DFT results

| Compound | Space group | Case | Method | Result |
|---|---|---|---|---|
| CsMnSb | P4/nmm | - | DFT-PBEsol | average volume per atom 32 Å3/atom |
| MnCo2Mg3 | P4/mmm | with the lattice vectors of MnCo2Tl3 | SevenNet-0 (machine-learned potential) | arithmetic mean of the Voigt and Reuss shear moduli 19.34 GPa; E_VRH 44.16 GPa; elastic tensor component C11 24.64 GPa; elastic tensor component C12 10.26 GPa; elastic tensor component C13 21.40 GPa; elastic tensor component C33 61.59 GPa |